DFT results

r2SCAN with HSE06 band edges run on DyMoO4Cl in C2/m, Cl vacancy (remark: further charges may be stable) finished: zero phonon line (hole capture at charge 0) = 2.51 eV, relaxation energy (hole capture at charge 0) = 1.18 eV, mean phonon energy (hole capture at charge 0) = 74 meV, lower bound on the Huang Rhys factor (hole capture at charge 0) = 15.9, classical barrier to nonradiative capture (hole capture at charge 0) = 0.37 eV, emission peak if radiative (hole capture at charge 0) = 1.33 eV